Simulation summary

Crystal	Space group	Theory	Remark	Electron band mass [m₀]
In₃N₇Sc₃Y	R3m, No. 160	r2SCAN meta-GGA	-	0.73
Ba₄Ge₂S₇Se	P1, No. 1	DFT (PBEsol)	doubtful	0.50
Fr2Cs3HBr4	Cm	AM05	-	0.62
CaCd2ZnO4	Imma	r2SCAN+rVV10	-	0.21
CdMg₂O₈Sn₂Zn	Imm2, No. 44	DFT (PBEsol)	-	0.24
Sr4Br3Cl5	Pm	r2SCAN+D3(BJ)	-	0.40
HgK₂Se	Fm3̄m, No. 225	r2SCAN meta-GGA	-	0.40
GeN₄Sc₂Zn	I4̄, No. 82	r2SCAN meta-GGA	-	1.27
Ag₃F₇Ti	R3m, No. 160	optB88-vdW	-	0.67
Rb2PdF3Br	Amm2	optB88-vdW	doubtful	1.37
As4SeS	P-1	r2SCAN+rVV10	doubtful: the gap is so narrow that the bands may be inverted	0.18
Cl₄La₄Se₃Te	Fmm2, No. 42	r2SCAN meta-GGA	-	1.59